{"compound": "CuInIrTi", "space_group": "F-43m", "method": "PET-OMat-S (machine-learned potential)", "remark": "without LO-TO splitting", "ω_max(Γ) [cm-1]": 198}
{"compound": "Co2FePd", "space_group": "P4/nmm", "method": "DFT (LDA)", "average DOS within approximately ±0.2 eV of the Fermi level [states/eV per atom]": 0.969, "spin polarisation of the electronic states near the Fermi level [%]": -59.92, "polycrystalline shear modulus in the Voigt-Reuss-Hill approximation [GPa]": 87.34, "Hill-averaged Young's modulus [GPa]": 233.5, "elastic modulus C11 [GPa]": 319.0, "elastic modulus C12 [GPa]": 178.9}
{"compound": "Ga4Al4AsPSb6", "space_group": "Cm", "system": "at 1.5 GPa", "method": "DFT (r2SCAN)", "average DOS within approximately ±0.4 eV of the Fermi level [states/eV per atom]": 0.043}
{"compound": "Mg2TiSiN4", "space_group": "Pmc21", "method": "N12-SX", "remark": "doubtful: it includes the strain energy of another functional's geometry", "relative energy E_rel (reference: Pmn21 ordering) [meV per atom]": -13.14}
{"compound": "Nb2Pd3Pt3", "space_group": "Pmmm", "method": "hybrid DFT (HSE06)", "average DOS within approximately ±0.2 eV of the Fermi level [states/eV per atom]": 0.312}
{"compound": "C3H2F6O4S2", "space_group": "P2_1", "system": "at a pressure of 4 GPa", "method": "HSE06+D3", "theoretical Eg [eV]": 7.14}
{"compound": "FeHfSb", "space_group": "P6_3mc", "method": "DFT (PBEsol)", "V/N [A^3/atom]": 17.4}
{"compound": "iron disilicide", "space_group": "Fm-3m", "system": "+3% shear deformation between [110] and [001]", "method": "PBEsol+DMFT", "theoretical Eg [eV]": 0.00, "measured": "unstrained FeSi2 (β, Cmce): band gap = 0.86 eV (quasidirect)"}
{"compound": "MgLaCu2Sb2", "space_group": "P-3m1", "method": "MS0", "ΔHf [eV atom⁻¹]": -0.55}
{"compound": "YScIn2N4", "space_group": "I-4m2", "method": "r2SCANh", "strong optical absorption onset E_onset at 10 μm⁻¹ [eV]": 3.527, "R at 589 nm [%]": 23.96, "n(589 nm)": 2.917, "extinction coefficient at 589 nm": 0.000, "n(193 nm)": 2.471, "extinction coefficient at 193 nm": 1.927}
{"compound": "Cu2Fe3Ir3", "space_group": "Cmmm", "system": "under biaxial strain of -3.6% in the (001) plane, other dimensions fixed", "method": "DFT (PBEsol)", "average nearest-neighbor distance [angstrom]": 2.465, "minimum first-shell coordination distance d_min of Cu [angstrom]": 2.494, "distance from Cu to its farthest first-shell neighbor [angstrom]": 2.598}
{"compound": "TeTi7", "space_group": "Fm-3m", "method": "DFT (r2SCAN)", "Hill-averaged Poisson ratio": 0.346}